DFT results

compound & system & functional & remark & nuclear quadrupole coupling constant C_Q of ¹⁷O [MHz] & asymmetry parameter η of the electric field gradient tensor \\
\hline
InGaZnO$_{4}$ (amorphous, low density, 4.75 g/cm³) & O atom (bonded to 3 In; 3.19 Å from the defect) at an O vacancy holding one H (charge +1; as H on metal; the missing O was bonded to 2 In and 1 Ga; nearest metals Ga at 1.8 Å, In at 2.3 Å, In at 2.7 Å, Zn at 3.2 Å and In at 3.5 Å) & r2SCAN & such values missed their lab check; a learned potential made the glass & 4.22 & 0.61 \\